Calculated properties

Calculations on Ca on Zr's site next to interstitial H in monoclinic ZrO2 [P21/c] (charge 0, spin 1/2, about C1 symmetry, nucleus: Zr with 7 O at 2.09 to 2.17 Å, 2.09 Å from the atom with the most spin) with r²SCAN on HSE06 geometries (remark: this charge is never the stable one) yield a quadrupole coupling eQVzz/h of ⁹¹Zr of -36.6 MHz and a net spin on the atom (in its Voronoi cell) of -0.019 electrons.

Calculations on a regular Zn atom (as a self-trapping site) near the interface of amorphous HfO2 on amorphous InGaZn4O7 (interface 2, depth 4.4 Å into a-InGaZn₄O₇, 4 oxygen neighbors) with hybrid DFT (HSE06) (remark: one site in one model; shallow levels aren't counted) yield a stable charge across the gap of amorphous InGaZn4O7 of 0.00 e.

Calculations on an In atom (bonded to 6 O; 3.50 Å from the defect) at an O vacancy holding two H (charge +2; as one H on metal and a hydroxyl; the missing O was bonded to 1 In and 2 Ga; nearest metals Ga at 1.9 Å, Ga at 2.2 Å, In at 2.8 Å, In at 3.4 Å and In at 3.5 Å) in non-crystalline In–Ga–Zn oxide with [In]:[Ga]:[Zn] = 3:1:1 with DFT (r2SCAN) (remark: such values missed their lab check, which had only other elements; a learned potential made the glass) yield a quadrupole coupling C_Q of ¹¹⁵In of 148 MHz and a field-gradient asymmetry η of 0.33.

Calculations on gaseous Bi(OH)2 (name: dihydroxobismuth) with G0W0@ωB97X-D3(BJ)//ωB97X-D3(BJ) (remark: not checked against measurements) yield a binding energy of occupied level 7 (counted from the highest, with levels of like energy grouped) of 14.7 eV, a binding energy of occupied level 8 (counted from the highest, with levels of like energy grouped) of 16.1 eV, a binding energy of occupied level 9 (counted from the highest, with levels of like energy grouped) of 18.8 eV, a binding energy of occupied level 10 (counted from the highest, with levels of like energy grouped) of 19.6 eV and a binding energy of occupied level 11 (counted from the highest, with levels of like energy grouped) of 29.9 eV.

Calculations on a pair made of a missing N atom and a Be atom occupying an Al lattice site in wurtzite AlN (M_tot = 0 μ_B at q = 0, M_tot = 1 μ_B at q = -1) with DFT (r2SCAN) (remark: such values missed their lab check) yield an emission width at 0 K (hole capture at charge -1) of 0.54 eV.

With HISS, we obtain for a pair made of a missing Ga atom and a Cd atom occupying a Ga lattice site in wurtzite GaN [#186] (M_tot = 3 μ_B at q = -1, M_tot = 2 μ_B at q = -2) (remark: the spin is unsure; the pair isn't bound at some charges; this method missed its lab check) a transition level above valence band (-1/-2) of 2.15 eV and a transition level below conduction band (-1/-2) of 1.91 eV.

With r²SCAN-D4/SMD//B3LYP-D4, we obtain for the aqueous-phase oxidation of Cd(OH)(H₂O)₂-SeH (a model cluster for CdSe) with Br₂ at the Cd-Se bond (3 extra explicit H2O, [etchant] = 1 M, multistep oxidation pathway) (remark: this method missed its lab check; no saddle was found, so a constrained structure stands in for it; in ωB97M-V/SMD it lies below a neighboring minimum, so is no barrier from that side; includes the metal's uptake of water; the metal may hold too few waters) a Gibbs energy of the second transition state relative to the separated reactants (Br-Br breaks, 25 °C) of -52.3 kJ/mol.

Calculations on near-interface Al vacancy in Al₂O₃/Al₀.₂₅Ga₀.₇₅N(0001) (4.1 Å inside Al₀.₂₅Ga₀.₇₅N from its N-polar (0001̄) interface with Al₂O₃ (interface 2), bonded to 4 N) with hybrid DFT (HSE06) (remark: one site in one model; this method missed its lab check) yield an isotropic N-14 hyperfine coupling of the atom with the most spin (charge state 0) of 12.4 MHz.

With DD-r²SCAN, we obtain for a Sb atom occupying a Hf lattice site in hafnon (HfSiO₄) (M_tot = 0 μ_B at q = +1, M_tot = 1 μ_B at q = 0) (remark: one charge is never the lowest (negative U)) a mass-weighted displacement ΔQ between the charge states (+1/0) of 1.85 amu^½ Å and a largest displacement of an atom between the charge states (+1/0) of 0.12 Å.

With PBE0-D3(BJ)/SMD//B3LYP-D4, we obtain for the aqueous cleavage of the Si-H bond of Si(OSiH3)2(SiH3)-H (a cluster model of silicon's native oxide) by F⁻ with NH4⁺ (explicit solvation by 3 extra waters, 1 molar etchant in preassociated form, associative channel) (remark: this method missed its lab check) a Gibbs energy barrier at 25 °C (largest rise from the reactants or any minimum reached first) of 58.0 kJ/mol and a log10 of the Eyring rate per bond in s⁻¹ (25 °C, 1 mol/L of preassociated etchant) of 2.6.

Calculations on an O atom (in C5H5FeO3; bonded to O and C; one of 2 alike) of the adsorbed product of the step O-Fe(C5H5)* + O3 → O-Fe(C5H5O3)* (earlier: FeCp2 binds at O-H and loses Cp as CpH) on α-cristobalite SiO2(101) with 4.9 single silanols per nm² (coverage 0.61 per nm²) with r²SCAN ΔSCF on r²SCAN+rVV10 geometries (remark: not checked against measurements; the product may have lower forms) yield an initial-state part of the O 1s shift (relative to O bonded to O in gaseous O3) of -0.99 eV.

Calculations on an O atom (neighbours Zn at 1.87 Å (which has 3 O), Ga at 1.94 Å (5 O), In at 2.18 Å (6 O), Ga at 2.20 Å (5 O); 2.79 Å from the defect) at an O vacancy (charge +2; the missing O was bonded to 1 Ga and 2 Zn; nearest metals Zn at 2.2 Å, Zn at 2.4 Å, Ga at 2.5 Å, Ga at 2.7 Å and Ga at 2.7 Å) in amorphous InGaZnO₄ cooled from the melt at 270 K/ps with LAK with a full core hole on r²SCAN geometries (remark: such values missed their lab check; a learned potential made the glass; includes a lasting rearrangement of the glass) yield a shift of the onset of the O K-edge absorption (relative to the same atom without the defect) of -0.30 eV and a shift of the centroid of the O K-edge absorption (relative to the same atom without the defect) of -0.23 eV.

Calculations on NiHCl adsorbed on Al-terminated NiAl(100) with r²SCAN+rVV10//rev-vdW-DF2 (remark: the same calculation in rev-vdW-DF2 missed its lab check) yield a formation energy (against Ni(s) and HCl(g)) of -3.07 eV.

With harmonic transition-state theory on rev-vdW-DF2, we obtain for the reaction Cu(dmap)2* → Cu(CH3N(CH3)CH2C(CH3)O)(dmap)* + H* on Al/Cu-terminated θ-CuAl2(101) (dmap: 1-dimethylamino-2-propoxide) (remark: this method missed its lab check on barriers; a bond is so stretched that an adsorbate may be little more than its pieces; the barrier may be far too high, as the path may not begin at the reactant's lowest pose; it probably has a faster way to split) a log10 of the forward rate constant in s⁻¹ (200 °C) of -1.5, a log10 of the forward rate constant in s⁻¹ (300 °C) of 1.1, a log10 of the forward rate constant in s⁻¹ (400 °C) of 3.0 and a log10 of the backward rate constant in s⁻¹ (300 °C, per site at unit coverages) of 6.9.

With rev-vdW-DF2, we obtain for a single sheet of InS in the GaSe structure type on a polar single sheet of Ga₂Se₃ in the α-In₂Se₃ structure type (1×1 on 1×1 supercells, polar layer strained to fit, its dipole pointing away from the GaSe-type InS on its sixfold side) (remark: not checked against measurements) a valence band maximum relative to the vacuum above of -6.273 eV and a conduction band minimum relative to the vacuum above of -5.458 eV.

With DFT (PBEsol), we obtain for a single Nb adatom at a close-packed step of Pt(100) (remark: the same calculation in r2SCAN+rVV10 missed its lab check on metal adatoms; the adatom is metastable, as it's lower once it enters or rearranges the surface) an adsorption energy at the step's foot, from the free atom (negative if bound) of -9.282 eV.

Calculations on an ordered monolayer of the carboxylic acid C3H6O2 (R-COOH → RCOO* + ½ H2, R = ethyl) on pristine RuAl(110) (5.32 molecules/nm², 2 per cell) with optB88-vdW on rev-vdW-DF2 geometries (remark: not checked against measurements; r2SCAN+rVV10's magnetism here may be an artefact) yield a reaction energy per molecule (from the uncoated surface and the gas, negative if favourable) of -1.68 eV.

Calculations on a pair made of a Si atom occupying a Hf lattice site and a Sc atom occupying a Hf lattice site in monoclinic HfO₂ (charge -2, spin 1/2, about C1 symmetry, nucleus: Hf with 7 O at 2.03 to 2.25 Å, 3.44 Å from the atom with the most spin) with PBEsol on HSE06 geometries yield a net spin on the atom (in its Voronoi cell) of 0.012 electrons.

With RPBE on rescaled rev-vdW-DF2 geometries, we obtain for Hf_Si in Ti₅Si₃(0001) (Si/Ti-terminated, site depth 2.6 Å) (remark: the same calculation in rev-vdW-DF2 missed its lab check on pure metals) a substitution energy (Hf taken from solid Hf, Si returned to solid Si) of 3.48 eV and a segregation energy (from the like site 5.1 Å deep, negative if this site is favored) of -0.33 eV.

Calculations on Hf₀.₅Zr₀.₅O₂ (polar orthorhombic Pca2₁) doped with Be on 3.12% of the cation sublattice and charge-balanced by vacancies on 1.56% of O sites ((111) thin film, in-plane biaxial strain -2%, one Zr₁₆Hf₁₅BeO₆₃ quasirandom supercell, homogeneous ferroelectric switching with the path passing through the tetragonal polymorph) with DFT (LDA) (remark: the same calculation in r2SCAN+rVV10 missed its lab check; the tetragonal structure is distorted; real films switch at far lower fields) yield an intrinsic coercive field from the path's steepest slope (forward) of 14.3 MV/cm and an intrinsic coercive field from the path's steepest slope (backward) of 8.7 MV/cm.

With r²SCAN with half a core hole, we obtain for an O atom (neighbours Ga at 1.96 Å (which has 4 O), In at 2.22 Å (5 O), In at 2.27 Å (5 O), In at 2.30 Å (6 O); 2.42 Å from the defect) at an O vacancy (charge +2; the missing O was bonded to 4 In; nearest metals In at 2.2 Å, In at 2.4 Å, In at 2.6 Å, Ga at 2.7 Å and In at 2.8 Å) in non-crystalline In–Ga–Zn oxide with [In]:[Ga]:[Zn] = 2:3:1 (convolved with a 1 eV broadening function, energies calibrated on the observed peak of ZnO) (remark: such values missed their lab check; a learned potential made the glass) an onset of the O K-edge absorption (where the cross-section reaches 0.25 Mb) of 531.90 eV, a centroid of the O K-edge absorption (over 528 to 548 eV) of 538.40 eV, a peak energy of the O K-edge absorption (1st of 4 peaks) of 533.5 eV, a peak energy of the O K-edge absorption (2nd of 4 peaks) of 537.4 eV, a peak energy of the O K-edge absorption (3rd of 4 peaks) of 543.4 eV and a peak energy of the O K-edge absorption (4th of 4 peaks) of 546.8 eV.

With LAK on r²SCAN geometries, we obtain for an In atom (bonded to 6 O at 2.08 to 2.30 Å) in amorphous In-Ga-Zn oxide (In:Ga:Zn = 2:1:3) (defect-free, quenched sample 6) (remark: such values missed their lab check, which had only other elements; a learned potential made the glass) a quadrupole coupling C_Q of ¹¹⁵In of -245 MHz.

With rev-vdW-DF2, we obtain for HCO adsorbed on the Al-terminated Ni₂Al₃(101̄1) surface a shortest bond from adsorbate C to surface Al of 1.99 Å, a shortest bond from adsorbate O to surface Al of 1.85 Å, a C-H bond length within the adsorbate of 1.10 Å and a C-O bond length within the adsorbate of 1.51 Å.

Calculations on the ligand transfer F* + TiCl4 → Cl* + TiFCl3, which hands Cl to a top Sn atom (originally bonded to 6 F; already with 2 Cl in place of as many F) on SnF₄(001) (1.65 nm² supercell) with transition-state theory on r²SCAN+rVV10 (remark: this method missed its lab check on barriers; a higher saddle may lie on the way; a lower path may exist) yield a log10 of the rate of crossing the barrier in s⁻¹ (from the gas at 1 Torr, per free site, 150 °C) of -6.7, a log10 of the rate of crossing the barrier in s⁻¹ (from the gas at 1 Torr, per free site, 250 °C) of -5.5, a log10 of the rate of crossing the barrier in s⁻¹ (from the gas at 1 Torr, per free site, 350 °C) of -4.7, a log10 of the rate constant of crossing the barrier in s⁻¹ (from the adsorbed state, 150 °C) of 0.4, a log10 of the rate constant of crossing the barrier in s⁻¹ (from the adsorbed state, 250 °C) of 2.4 and a log10 of the rate constant of crossing the barrier in s⁻¹ (from the adsorbed state, 350 °C) of 3.8.